| Crystal | System | Method | Result |
|---|---|---|---|
| second transition state in the aqueous oxidation of the Si-Ge bond of SiH(OH)2-GeH3 (a cluster model of SiGe) by H2O2 with HF | 3 further explicit waters, etchant at 1 mol/L, its parts already together, multistep oxidation; at this point: H transfer | B3LYP-D4/C-PCM | Si(central)–Ge(leaving) bond length 2.418 Å; magnitude of the unstable-mode frequency 437 cm⁻¹ |
| the intermediate in the aqueous oxidation of the Si-Ge bond of Si(GeH3)(OH)2-GeH3 (a cluster model of SiGe) by H2O2 | 6 further explicit waters, etchant at 1 mol/L, multistep oxidation; at this point: adduct | B3LYP-D4/C-PCM | Si(central)–Ge(leaving) bond length 2.432 Å |